Computed values

Formula & Case & Functional & Remark & Result \\
\hline
free pair of neutral aluminum and thallium atoms & lowest electronic state obtained, classical binary collision, repulsive part of the potential only, energy in the centre-of-mass frame & scalar-relativistic CCSD(T) & not checked against measurements & momentum-transfer cross section (at 100 eV) 4.16 Å²; momentum-transfer cross section (at 300 eV) 2.56 Å² \\
free pair of neutral gallium and antimony atoms & lowest electronic state obtained, classical binary collision, repulsive part of the potential only, energy in the centre-of-mass frame & scalar-relativistic LDA & not checked against measurements & momentum-transfer cross section (at 100 eV) 4.41 Å²; momentum-transfer cross section (at 300 eV) 2.87 Å²; momentum-transfer cross section (at 1000 eV) 1.61 Å²; momentum-transfer cross section (at 3000 eV) 0.846 Å² \\
free pair of neutral nitrogen and krypton atoms & lowest electronic state obtained, classical binary collision, repulsive part of the potential only, energy in the centre-of-mass frame & scalar-relativistic MP2 & not checked against measurements; less sure, as one determinant describes the pair poorly & momentum-transfer cross section (at 1000 eV) 0.688 Å²; momentum-transfer cross section (at 3000 eV) 0.300 Å² \\
free pair of neutral titanium and vanadium atoms & lowest electronic state obtained, classical binary collision, repulsive part of the potential only, energy in the centre-of-mass frame & scalar-relativistic LDA & not checked against measurements & momentum-transfer cross section (at 100 eV) 2.87 Å²; momentum-transfer cross section (at 300 eV) 1.78 Å²; momentum-transfer cross section (at 1000 eV) 0.969 Å²; momentum-transfer cross section (at 3000 eV) 0.466 Å² \\
free pair of neutral antimony and lanthanum atoms & lowest electronic state obtained, classical binary collision, repulsive part of the potential only, energy in the centre-of-mass frame & scalar-relativistic CCSD(T) & not checked against measurements & momentum-transfer cross section (at 100 eV) 6.33 Å²; momentum-transfer cross section (at 300 eV) 3.90 Å² \\
free pair of neutral rubidium and hafnium atoms & lowest electronic state obtained, classical binary collision, repulsive part of the potential only, energy in the centre-of-mass frame & scalar-relativistic CCSD(T) & not checked against measurements & momentum-transfer cross section (at 100 eV) 5.19 Å²; momentum-transfer cross section (at 300 eV) 3.23 Å²; momentum-transfer cross section (at 1000 eV) 1.79 Å²; momentum-transfer cross section (at 3000 eV) 0.996 Å² \\
an isolated pair of neutral S and I atoms & lowest electronic state found, classical scattering by the repulsive part of the potential, by centre-of-mass energy & scalar-relativistic PBE0 & not checked against measurements & momentum-transfer cross section (at 100 eV) 4.60 Å²; momentum-transfer cross section (at 300 eV) 2.71 Å²; momentum-transfer cross section (at 1000 eV) 1.36 Å²; momentum-transfer cross section (at 3000 eV) 0.650 Å² \\
free pair of neutral boron and tin atoms & lowest electronic state obtained, classical binary collision, repulsive part of the potential only, energy in the centre-of-mass frame & scalar-relativistic Hartree-Fock & not checked against measurements & momentum-transfer cross section (at 100 eV) 2.68 Å²; momentum-transfer cross section (at 300 eV) 1.48 Å²; momentum-transfer cross section (at 1000 eV) 0.686 Å²; momentum-transfer cross section (at 3000 eV) 0.290 Å² \\
free pair of neutral nitrogen and tin atoms & lowest electronic state obtained, classical binary collision, repulsive part of the potential only, energy in the centre-of-mass frame & scalar-relativistic PBE0 & not checked against measurements & momentum-transfer cross section (at 100 eV) 2.92 Å²; momentum-transfer cross section (at 300 eV) 1.69 Å²; momentum-transfer cross section (at 1000 eV) 0.828 Å²; momentum-transfer cross section (at 3000 eV) 0.368 Å² \\
free pair of neutral silver and cadmium atoms & lowest electronic state obtained, classical binary collision, repulsive part of the potential only, energy in the centre-of-mass frame & scalar-relativistic r2SCAN & not checked against measurements & momentum-transfer cross section (at 100 eV) 5.37 Å²; momentum-transfer cross section (at 300 eV) 3.44 Å²; momentum-transfer cross section (at 1000 eV) 1.91 Å²; momentum-transfer cross section (at 3000 eV) 1.05 Å² \\
an isolated pair of neutral Y and Ba atoms & lowest electronic state found, classical scattering by the repulsive part of the potential, by centre-of-mass energy & scalar-relativistic r2SCAN & not checked against measurements & momentum-transfer cross section (at 100 eV) 5.92 Å²; momentum-transfer cross section (at 300 eV) 3.63 Å²; momentum-transfer cross section (at 1000 eV) 1.92 Å²; momentum-transfer cross section (at 3000 eV) 1.03 Å² \\
free pair of neutral lithium and cadmium atoms & lowest electronic state obtained, classical binary collision, repulsive part of the potential only, energy in the centre-of-mass frame & scalar-relativistic CCSD(T) & not checked against measurements & momentum-transfer cross section (at 100 eV) 2.12 Å²; momentum-transfer cross section (at 300 eV) 1.09 Å²; momentum-transfer cross section (at 1000 eV) 0.463 Å²; momentum-transfer cross section (at 3000 eV) 0.186 Å² \\
free pair of neutral helium and sodium atoms & lowest electronic state obtained, classical binary collision, repulsive part of the potential only, energy in the centre-of-mass frame & scalar-relativistic Hartree-Fock & not checked against measurements & momentum-transfer cross section (at 100 eV) 0.989 Å²; momentum-transfer cross section (at 300 eV) 0.357 Å²; momentum-transfer cross section (at 1000 eV) 0.111 Å²; momentum-transfer cross section (at 3000 eV) 0.0312 Å² \\
an isolated pair of neutral S and Cr atoms & lowest electronic state found, classical scattering by the repulsive part of the potential, by centre-of-mass energy & scalar-relativistic r2SCAN & not checked against measurements & momentum-transfer cross section (at 100 eV) 3.07 Å²; momentum-transfer cross section (at 300 eV) 1.84 Å²; momentum-transfer cross section (at 1000 eV) 0.895 Å²; momentum-transfer cross section (at 3000 eV) 0.405 Å² \\
free pair of neutral potassium and iodine atoms & lowest electronic state obtained, classical binary collision, repulsive part of the potential only, energy in the centre-of-mass frame & scalar-relativistic r2SCAN & not checked against measurements & momentum-transfer cross section (at 100 eV) 5.11 Å²; momentum-transfer cross section (at 300 eV) 2.96 Å²; momentum-transfer cross section (at 1000 eV) 1.46 Å²; momentum-transfer cross section (at 3000 eV) 0.712 Å² \\
free pair of neutral lithium and magnesium atoms & lowest electronic state obtained, classical binary collision, repulsive part of the potential only, energy in the centre-of-mass frame & scalar-relativistic PBE0 & not checked against measurements & momentum-transfer cross section (at 100 eV) 1.31 Å²; momentum-transfer cross section (at 300 eV) 0.592 Å²; momentum-transfer cross section (at 1000 eV) 0.184 Å²; momentum-transfer cross section (at 3000 eV) 0.0557 Å² \\
free pair of neutral helium and thallium atoms & lowest electronic state obtained, classical binary collision, repulsive part of the potential only, energy in the centre-of-mass frame & scalar-relativistic CCSD(T) & not checked against measurements & momentum-transfer cross section (at 100 eV) 1.93 Å²; momentum-transfer cross section (at 300 eV) 0.984 Å²; momentum-transfer cross section (at 1000 eV) 0.422 Å²; momentum-transfer cross section (at 3000 eV) 0.168 Å² \\
free pair of neutral hafnium and bismuth atoms & lowest electronic state obtained, classical binary collision, repulsive part of the potential only, energy in the centre-of-mass frame & scalar-relativistic PBE0 & not checked against measurements & momentum-transfer cross section (at 100 eV) 6.06 Å²; momentum-transfer cross section (at 300 eV) 3.92 Å²; momentum-transfer cross section (at 1000 eV) 2.29 Å²; momentum-transfer cross section (at 3000 eV) 1.33 Å² \\
free pair of neutral zinc and selenium atoms & lowest electronic state obtained, classical binary collision, repulsive part of the potential only, energy in the centre-of-mass frame & scalar-relativistic MP2 & not checked against measurements & momentum-transfer cross section (at 100 eV) 3.67 Å²; momentum-transfer cross section (at 300 eV) 2.34 Å²; momentum-transfer cross section (at 1000 eV) 1.33 Å²; momentum-transfer cross section (at 3000 eV) 0.680 Å² \\
an isolated pair of neutral B and Sb atoms & lowest electronic state found, classical scattering by the repulsive part of the potential, by centre-of-mass energy & scalar-relativistic ωB97M-V & not checked against measurements & momentum-transfer cross section (at 100 eV) 2.66 Å²; momentum-transfer cross section (at 300 eV) 1.49 Å²; momentum-transfer cross section (at 1000 eV) 0.695 Å²; momentum-transfer cross section (at 3000 eV) 0.294 Å² \\
free pair of neutral zirconium and rhodium atoms & lowest electronic state obtained, classical binary collision, repulsive part of the potential only, energy in the centre-of-mass frame & scalar-relativistic MP2 & not checked against measurements; far from CCSD(T), as second order isn't enough & momentum-transfer cross section (at 100 eV) 4.39 Å²; momentum-transfer cross section (at 300 eV) 2.98 Å²; momentum-transfer cross section (at 1000 eV) 1.76 Å²; momentum-transfer cross section (at 3000 eV) 0.929 Å² \\
an isolated pair of neutral Ca and Sb atoms & lowest electronic state found, classical scattering by the repulsive part of the potential, by centre-of-mass energy & scalar-relativistic MP2 & not checked against measurements & momentum-transfer cross section (at 100 eV) 4.83 Å²; momentum-transfer cross section (at 300 eV) 2.85 Å²; momentum-transfer cross section (at 1000 eV) 1.44 Å²; momentum-transfer cross section (at 3000 eV) 0.717 Å² \\
free pair of neutral manganese and osmium atoms & lowest electronic state obtained, classical binary collision, repulsive part of the potential only, energy in the centre-of-mass frame & scalar-relativistic r2SCAN & not checked against measurements & momentum-transfer cross section (at 100 eV) 3.91 Å²; momentum-transfer cross section (at 300 eV) 2.62 Å²; momentum-transfer cross section (at 1000 eV) 1.54 Å²; momentum-transfer cross section (at 3000 eV) 0.857 Å² \\
free pair of neutral hydrogen and zirconium atoms & lowest electronic state obtained, classical binary collision, repulsive part of the potential only, energy in the centre-of-mass frame & scalar-relativistic ωB97M-V & not checked against measurements & momentum-transfer cross section (at 100 eV) 1.11 Å²; momentum-transfer cross section (at 300 eV) 0.501 Å²; momentum-transfer cross section (at 1000 eV) 0.165 Å²; momentum-transfer cross section (at 3000 eV) 0.0519 Å² \\